DFT results

## 4H-SiC (space group P63mc), B on C's site next to F on C's site, in its lowest form at each charge
HSE results
remark: its two charges lie on unlike sites or axes; not checked against measurements
transition level above valence band (+2/0): 1.45 eV
pressure coefficient of the transition level's height above the valence band (+2/0): -1 meV/GPa
pressure coefficient of the transition level's depth below the conduction band (+2/0): 3 meV/GPa

## wurtzite BeO, substitutional C on the Be site
G₀W₀@r2SCAN + r2SCAN relaxation energies results
remark: the host's gap may be too narrow; not converged with the cell's size; not checked against measurements
transition level above valence band (+2/0): 5.93 eV
transition level above valence band (0/-2): 7.01 eV

## zinc-blende InP, Zn at an interstitial site
HSE results
remark: a lower state may be missing; this method missed its lab check
transition level above valence band (+2/+1): 1.26 eV
transition level below conduction band (+2/+1): 0.16 eV

## alpha-Al2O3 (space group R-3c), W on Al's site, in its lowest form at each charge
DD-r2SCAN results
remark: not checked against measurements
transition level above valence band (+1/0): 5.23 eV
pressure coefficient of the transition level's height above the valence band (+1/0): 6 meV/GPa
pressure coefficient of the transition level's depth below the conduction band (+1/0): 44 meV/GPa

## through-layer Se divacancy on neighbouring sites of the two faces of free-standing single-layer 1T-SnSe2
HSE results
remark: such values missed their lab check
transition level above valence band (+2/+1): 0.18 eV
transition level below conduction band (+2/+1): 1.34 eV
transition level relative to the vacuum level (+2/+1): -6.40 eV
transition level above valence band (+1/0): 0.71 eV
transition level below conduction band (+1/0): 0.81 eV
transition level relative to the vacuum level (+1/0): -5.87 eV

## baddeleyite-type HfO2, substitutional Ta on the Hf site
DD-RSH-CAM results
remark: spin-orbit coupling matters here, and is left out; less sure for a partly filled d or f shell; a charge may not be stable; this method missed its lab check
transition level above valence band (-1/-3): 6.76 eV
transition level below conduction band (-1/-3): 0.02 eV

## InGaZnO4 (space group P2/m), N on O's site, with its cations ordered, on the O site with 2 Ga + 2 Zn neighbours at a mean 1.99 Å, net spin 2 μB at charge +1 and 1 μB at charge 0, in a metastable form at charge 0
HISS results
remark: one charge is never the lowest (negative U); this method missed its lab check
transition level above valence band (+1/0): 1.27 eV
transition level below conduction band (+1/0): 2.77 eV

## hafnon (HfSiO4), vacancy on the O sublattice, net magnetization 0 μB (q = -2), 1 μB (q = -3)
HISS results
remark: the spin is unsure; this method missed its lab check
transition level above valence band (-2/-3): 7.54 eV
transition level below conduction band (-2/-3): 0.67 eV

## intralayer interstitial Se_i in free-standing Janus 2H MoSSe monolayer
r2SCAN+rVV10 + spin-orbit coupling results
remark: the same atoms are lower as another defect; such values missed their lab check
transition level above valence band (0/-1): 1.85 eV
transition level below conduction band (0/-1): -0.25 eV
transition level relative to the vacuum level (0/-1): -3.96 eV

## SH on Se's site in free-standing monolayer InSe
r2SCAN+rVV10 results
remark: depends on the cell's size; one charge is never the lowest in HSE06 (negative U); such values missed their lab check
transition level above valence band (0/-1): 1.18 eV
transition level below conduction band (0/-1): 0.89 eV
transition level relative to the vacuum level (0/-1): -5.09 eV

## 2H-WSe2, Ta at an interstitial site
HSE results
remark: a lower state may be missing; spin-orbit coupling matters here, and is left out; less sure for a partly filled d or f shell; this method missed its lab check
transition level above valence band (+2/0): 1.11 eV
transition level below conduction band (+2/0): 0.40 eV

## rhombohedral YOF, Ru at an interstitial site
G₀W₀@r2SCAN + r2SCAN relaxation energies results
remark: a lower state may be missing; less sure for a partly filled d or f shell; an unsure finite-size correction; the host's gap may be too narrow; not converged with the cell's size; not checked against measurements
transition level above valence band (+3/+2): 2.38 eV

## Rh on Mo's site in free-standing monolayer 2H-MoSe2
dielectric-dependent range-separated hybrid r2SCAN results
remark: the defect holds the carrier little better than the perfect sheet does; such values missed their lab check
transition level above valence band (-1/-2): 2.55 eV
transition level below conduction band (-1/-2): -0.12 eV
transition level relative to the vacuum level (-1/-2): -3.43 eV

## α-quartz SiO2 (space group P3_221), substitutional Be on the Si site, net magnetization 1 μB (q = +1), 0 μB (q = 0)
HISS results
remark: the same atoms are lower as another defect; the spin is unsure; this method missed its lab check
transition level above valence band (+1/0): 1.18 eV
transition level below conduction band (+1/0): 7.79 eV

## 1T-ZrSe2 (monolayer, free-standing), defect: Au adatom
r2SCAN+rVV10 results
remark: such values missed their lab check
transition level above valence band (+1/0): 0.62 eV
transition level below conduction band (+1/0): 0.22 eV
transition level relative to the vacuum level (+1/0): -5.37 eV
transition level above valence band (0/-1): 0.86 eV
transition level below conduction band (0/-1): -0.02 eV
transition level relative to the vacuum level (0/-1): -5.13 eV

## N on O's site in amorphous In-Ga oxide (In:Ga = 3:1), at an O site originally bonded to Ga at 1.84 Å, Ga at 1.88 Å, In at 2.18 Å
r²SCAN results
remark: a learned potential made the glass; not checked against measurements, and a related check on crystals missed; one site in one model
transition level above valence band (+1/-1): 0.96 eV